Simulation summary

NaCd4P3 (space group No. 166); HSE06 + SOC; Seebeck coefficient at zero doping and 600 K with 1/τ(E) ∝ DOS(E): -549 μV/K; Seebeck coefficient at zero doping and 900 K with 1/τ(E) ∝ DOS(E): -363 μV/K
cooperite (PtS); r2SCAN + SOC (remark: The undoped crystal's own electrons and holes change the coefficient by 10 μV/K or more up to 10¹⁸ per cm³ at 600 K and up to 10¹⁹ at 900 K, and the second set's often at heavier doping and lower temperature too. Those values, of which some even have their sign reversed, hang on the gap, and on giving electrons and holes the same relaxation time. r2SCAN usually makes a gap too narrow. HSE06 gives these bands a gap of 1.48 eV); Seebeck coefficient at zero doping and 600 K with 1/τ(E) ∝ DOS(E): 47 μV/K; Seebeck coefficient at zero doping and 900 K with 1/τ(E) ∝ DOS(E): -130 μV/K
ordered Sb2Se1.5S1.5 (space group No. 11); r2SCAN + SOC (remark: The undoped crystal's own electrons and holes change the coefficient by 10 μV/K or more up to 10¹⁸ per cm³ at 900 K, and the second set's often at heavier doping and lower temperature too. Those values hang on the gap, and on giving electrons and holes the same relaxation time. r2SCAN usually makes a gap too narrow. HSE06 gives these bands a gap of 1.47 eV); Seebeck coefficient at zero doping and 600 K with 1/τ(E) ∝ DOS(E): -877 μV/K; Seebeck coefficient at zero doping and 900 K with 1/τ(E) ∝ DOS(E): -622 μV/K
ErBi2O4Br (space group No. 123); r2SCAN + SOC; Seebeck coefficient at zero doping and 900 K with 1/τ(E) ∝ DOS(E): -921 μV/K
BaLaCuTeSe2 (space group No. 63); HSE06 + SOC; Seebeck coefficient at zero doping and 900 K with 1/τ(E) ∝ DOS(E): -475 μV/K
In2GeTe4 (space group No. 121); r2SCAN + SOC (remark: The undoped crystal's own electrons and holes change the coefficient by 10 μV/K or more up to 10¹⁹ per cm³ at 300 K, up to 10²⁰ at 600 K and up to 10²⁰ at 900 K, and the second set's often at heavier doping and lower temperature too. Those values, of which some even have their sign reversed, hang on the gap, and on giving electrons and holes the same relaxation time. r2SCAN usually makes a gap too narrow. HSE06 gives these bands a gap of 0.29 eV); Seebeck coefficient at zero doping and 300 K with 1/τ(E) ∝ DOS(E): -101 μV/K; Seebeck coefficient at zero doping and 600 K with 1/τ(E) ∝ DOS(E): -96 μV/K; Seebeck coefficient at zero doping and 900 K with 1/τ(E) ∝ DOS(E): -80 μV/K
Ta3Ga2 (space group No. 127); HSE06 + SOC; Seebeck coefficient at zero doping and 300 K with 1/τ(E) ∝ DOS(E): 7 μV/K; Seebeck coefficient at zero doping and 600 K with 1/τ(E) ∝ DOS(E): 10 μV/K; Seebeck coefficient at zero doping and 900 K with 1/τ(E) ∝ DOS(E): 10 μV/K
ordered W0.25Mo0.75S2 (space group No. 187); r2SCAN + SOC (remark: The undoped crystal's own electrons and holes change the coefficient by 10 μV/K or more up to 10¹⁸ per cm³ at 900 K, and the second set's often at heavier doping and lower temperature too. Those values hang on the gap, and on giving electrons and holes the same relaxation time. r2SCAN usually makes a gap too narrow); Seebeck coefficient at zero doping and 600 K with 1/τ(E) ∝ DOS(E): 697 μV/K; Seebeck coefficient at zero doping and 900 K with 1/τ(E) ∝ DOS(E): 487 μV/K
CuGa3P2Se2 (space group No. 115); HSE06 + SOC; Seebeck coefficient at zero doping and 900 K with 1/τ(E) ∝ DOS(E): -830 μV/K
NaBeSb (space group P63/mmc); r2SCAN + SOC (remark: The undoped crystal's own electrons and holes change the coefficient by 10 μV/K or more up to 10¹⁸ per cm³ at 900 K, and the second set's often at heavier doping and lower temperature too. Those values hang on the gap, and on giving electrons and holes the same relaxation time. r2SCAN usually makes a gap too narrow. HSE06 gives these bands a gap of 1.28 eV); Seebeck coefficient at zero doping and 600 K with 1/τ(E) ∝ DOS(E): 750 μV/K; Seebeck coefficient at zero doping and 900 K with 1/τ(E) ∝ DOS(E): 494 μV/K
HgBeTe2 (space group No. 8); r2SCAN + SOC (remark: The undoped crystal's own electrons and holes change the coefficient by 10 μV/K or more up to 10¹⁸ per cm³ at 900 K, and the second set's often at heavier doping and lower temperature too. Those values hang on the gap, and on giving electrons and holes the same relaxation time. r2SCAN usually makes a gap too narrow. HSE06 gives these bands a gap of 1.37 eV); Seebeck coefficient at zero doping and 600 K with 1/τ(E) ∝ DOS(E): 328 μV/K; Seebeck coefficient at zero doping and 900 K with 1/τ(E) ∝ DOS(E): 238 μV/K
ordered CdTe0.5S0.5 (space group No. 160); HSE06 + SOC; Seebeck coefficient at zero doping and 300 K with 1/τ(E) ∝ DOS(E): -907 μV/K; Seebeck coefficient at zero doping and 600 K with 1/τ(E) ∝ DOS(E): -491 μV/K; Seebeck coefficient at zero doping and 900 K with 1/τ(E) ∝ DOS(E): -343 μV/K
ordered Ba0.5Sr0.5As3 (space group No. 8); r2SCAN + SOC (remark: The undoped crystal's own electrons and holes change the coefficient by 10 μV/K or more up to 10²⁰ per cm³ at 300 K, up to 10²⁰ at 600 K and up to 10²⁰ at 900 K, and the second set's often at heavier doping and lower temperature too. Those values, of which some even have their sign reversed, hang on the overlap, and on giving electrons and holes the same relaxation time. r2SCAN can close a real gap. HSE06 gives these bands a gap of 0.03 eV); Seebeck coefficient at zero doping and 300 K with 1/τ(E) ∝ DOS(E): 12 μV/K; Seebeck coefficient at zero doping and 600 K with 1/τ(E) ∝ DOS(E): 15 μV/K; Seebeck coefficient at zero doping and 900 K with 1/τ(E) ∝ DOS(E): 22 μV/K
AuAsS (space group No. 29); HSE06 + SOC; Seebeck coefficient at zero doping and 600 K with 1/τ(E) ∝ DOS(E): -485 μV/K; Seebeck coefficient at zero doping and 900 K with 1/τ(E) ∝ DOS(E): -288 μV/K
Cu2HfSe3 (space group C2/m); r2SCAN + SOC (remark: The undoped crystal's own electrons and holes change the coefficient by 10 μV/K or more up to 10¹⁸ per cm³ at 600 K and up to 10¹⁹ at 900 K, and the second set's often at heavier doping and lower temperature too. Those values, of which some even have their sign reversed, hang on the gap, and on giving electrons and holes the same relaxation time. r2SCAN usually makes a gap too narrow. HSE06 gives these bands a gap of 1.21 eV); Seebeck coefficient at zero doping and 600 K with 1/τ(E) ∝ DOS(E): -356 μV/K; Seebeck coefficient at zero doping and 900 K with 1/τ(E) ∝ DOS(E): -320 μV/K
BeSiSb2 (space group No. 122); r2SCAN + SOC (remark: The undoped crystal's own electrons and holes change the coefficient by 10 μV/K or more up to 10¹⁸ per cm³ at 600 K and up to 10¹⁹ at 900 K, and the second set's often at heavier doping and lower temperature too. Those values hang on the gap, and on giving electrons and holes the same relaxation time. r2SCAN usually makes a gap too narrow. HSE06 gives these bands a gap of 0.73 eV); Seebeck coefficient at zero doping and 300 K with 1/τ(E) ∝ DOS(E): 298 μV/K; Seebeck coefficient at zero doping and 600 K with 1/τ(E) ∝ DOS(E): 168 μV/K; Seebeck coefficient at zero doping and 900 K with 1/τ(E) ∝ DOS(E): 127 μV/K
IrAsP (space group No. 14); HSE06 + SOC; Seebeck coefficient at zero doping and 600 K with 1/τ(E) ∝ DOS(E): 876 μV/K; Seebeck coefficient at zero doping and 900 K with 1/τ(E) ∝ DOS(E): 611 μV/K
Rb2SiAs2 (space group No. 72); HSE06 + SOC; Seebeck coefficient at zero doping and 900 K with 1/τ(E) ∝ DOS(E): 77 μV/K
BaCu2P4 (space group Fddd); r2SCAN + SOC (remark: The undoped crystal's own electrons and holes change the coefficient by 10 μV/K or more up to 10²¹ per cm³ at 300 K, up to 10²¹ at 600 K and up to 10²¹ at 900 K, and the second set's often at heavier doping and lower temperature too. Those values, of which some even have their sign reversed, hang on the overlap, and on giving electrons and holes the same relaxation time. r2SCAN can close a real gap. HSE06 gives these bands no gap); Seebeck coefficient at zero doping and 300 K with 1/τ(E) ∝ DOS(E): -13 μV/K; Seebeck coefficient at zero doping and 600 K with 1/τ(E) ∝ DOS(E): -18 μV/K; Seebeck coefficient at zero doping and 900 K with 1/τ(E) ∝ DOS(E): -21 μV/K
Ag2AsPSe4 (space group No. 1); r2SCAN + SOC; Seebeck coefficient at zero doping and 900 K with 1/τ(E) ∝ DOS(E): -638 μV/K
TbAs (space group No. 225); HSE06; Seebeck coefficient at zero doping and 300 K with 1/τ(E) ∝ DOS(E): -6 μV/K; Seebeck coefficient at zero doping and 600 K with 1/τ(E) ∝ DOS(E): -8 μV/K; Seebeck coefficient at zero doping and 900 K with 1/τ(E) ∝ DOS(E): -9 μV/K
DyCuOSe (space group No. 129); r2SCAN + SOC; Seebeck coefficient at zero doping and 900 K with 1/τ(E) ∝ DOS(E): -914 μV/K
TlTmSe2 (space group No. 166); HSE06; Seebeck coefficient at zero doping and 900 K with 1/τ(E) ∝ DOS(E): 850 μV/K
AgTiF5 (space group No. 71); r2SCAN + SOC; Seebeck coefficient at zero doping and 900 K with 1/τ(E) ∝ DOS(E): -395 μV/K